Computed values

Calculations on the point defect Ga_Sn in ZrNi4Sn (space group F-43m) (1/4 substitution) with PBEsol yield a substitution energy of -0.2 eV. With PBEsol, we obtain for the point defect Mg_Sc in ScFe2 (space group Fd-3m) (1/8 substitution) a substitution energy of 1.1 eV. With vdW-DF-cx, we obtain for the point defect Zn_Pt in Ir3Pt (space group Cmmm) (1/8 substitution) (remark: doubtful: it includes the strain energy of another functional's geometry) a substitution energy of -0.7 eV. With r²SCAN, we obtain for N substituting for O in InLiO (space group P4/mmm) (1 in 8) a substitution energy of 4.5 eV. Calculations on Se substituting for S (site 4 of 4) in Mo3ReS8 (space group Pmm2) (1 in 16) with LDA (remark: doubtful: it includes the strain energy of another functional's geometry) yield a substitution energy of 0.6 eV. With PBEsol, we obtain for the point defect Bi_As (site 2 of 3) in Ga5P2As3 (space group R3m) (1/12 substitution) a substitution energy of 1.4 eV. With RPBE, we obtain for the point defect S_O in Mn3O4 (space group I41/amd) (1/16 substitution) (remark: not the ground state; doubtful: it includes the strain energy of another functional's geometry) a substitution energy of 2.5 eV. With PBEsol, we obtain for the point defect N_P (next to 2 Al and 2 Ga) in InGa2AlP4 (space group P-4m2) (1/16 substitution) a substitution energy of 0.3 eV. Calculations on B substituting for Si (site 1 of 4) in Sn2Si4C5Ge (space group Cm) (1 in 12) with PET-OMAD-S (machine-learned potential) yield a substitution energy of 0.9 eV. Calculations on the point defect Ag_Re in TiReSi (space group P31m) (1/9 substitution) with r²SCAN yield a substitution energy of 2.2 eV. With PBE+D3(BJ), we obtain for Cl substituting for O (site 1 of 3) in ZnSe2O5 (space group Pbcn) (1 in 20) (remark: doubtful: it includes the strain energy of another functional's geometry) a substitution energy of 2.7 eV. Calculations on the point defect Cu_Ti in HfZr2TiO8 (space group Pm) (1/4 substitution) with PET-OMat-S (machine-learned potential) yield a substitution energy of 8.7 eV.